DFT results

low-density amorphous InGaZnO4 (5.53 g/cm³), O atom (bonded to 2 Ga and 1 Zn; 3.03 Å from the defect) at an O vacancy holding one H (charge -1; as H on metal; the missing O was bonded to 1 In, 1 Ga and 2 Zn; nearest metals Zn at 1.9 Å, Ga at 1.9 Å, In at 2.3 Å, Zn at 2.4 Å and Ga at 3.5 Å) | LAK on r2SCAN geometries (remark: such values missed their lab check; a learned potential made the glass; it may ionize in a larger cell; metals trap two of the electrons, and in HSE06 such forms are almost never as stable as charge +1) | nuclear quadrupole coupling constant C_Q of ¹⁷O 4.12 MHz